Q: What does PET-OMAD-S (machine-learned potential) give for Y2Sc2BN5 (space group I4/mmm)?
A: The heat of formation is -1.30 eV/atom.

Q: What does PET-OMat-S (machine-learned potential) give for MgCd2ZnS4 (space group P3m1, no. 156)?
A: The heat of formation is -0.86 eV/atom.

Q: What does PBE give for MgFe6Ge6 (space group P6/mmm, no. 191)?
A: The heat of formation is -0.16 eV/atom.

Q: What does PBEsol give for CuAuRe2O8 (space group I-4, no. 82)?
A: The heat of formation is -1.09 eV/atom.

Task: estimate the PBEsol result for MnFeCo (space group I4mm) (remark: doubtful: it includes the strain energy of another functional's geometry).
Answer: heat of formation 0.04 eV/atom

Q: What does PBE give for InCuO (space group Cmme, no. 67)?
A: The heat of formation is -0.48 eV/atom.

Task: estimate the LDA result for Pd4GeSi3 (space group R3) (remark: doubtful: it includes the strain energy of another functional's geometry).
Answer: heat of formation -0.40 eV/atom

Q: What does SevenNet-l3i5+D3(BJ) (machine-learned potential) give for Be2ScN2Cl (space group P-6m2, no. 187)?
A: The heat of formation is -1.26 eV/atom.